DFT results

reaction RuCl2(CO)3(g) + CH3OH(g) → Ru(s) + HCHO(g) + 3 CO(g) + 2 HCl(g) by ωB97M(2) with measured sublimation enthalpies (remark: the same calculation in ωB97M-V missed its lab check) -> ΔH_rxn(298 K) 2.28 eV
ZrCl4 adsorbed on bare Cu2O(111), coverage 0.81 per nm², intact by r2SCAN+rVV10 (remark: partly dissociated, with a bond stretched by over 18%; the gap nearly closes, so it's sensitive to the cell and method; a bond of the surface opens) -> q_ads (Bader, net) 0.01 e, adsorption-induced change in vacuum level, ΔE_vac 1.22 eV
AlClF adsorbate on γ-phase TiAl(110) with Al termination by rev-vdW-DF2 -> shortest adsorbate-to-substrate Al–Ti bond distance 2.61 Å, shortest bond between an Al atom of the adsorbate and an Al atom of the surface 2.73 Å, shortest adsorbate-to-substrate F–Al bond distance 1.91 Å, Al-Cl bond length of the adsorbed species 2.14 Å, Al-F bond length of the adsorbed species 1.85 Å
HfO2 (polar orthorhombic, Pca2_1) co-doped with Al on 6.25% and Ti on 3.12% of cation sites, with charge-compensating vacancies on 1.56% of the O sublattice, zero stress, single Hf29Al2TiO63 SQS, single domain, axis 1 ∥ long axis, axis 3 ∥ P (fluorite reference) by r2SCAN+rVV10 (remark: not checked against measurements) -> piezoelectric tensor element e33 -1.59 C m⁻², piezoelectric tensor element e31 -2.14 C m⁻², piezoelectric tensor element e32 -1.79 C m⁻², piezoelectric tensor element e15 -0.35 C m⁻², piezoelectric tensor element e24 0.84 C m⁻²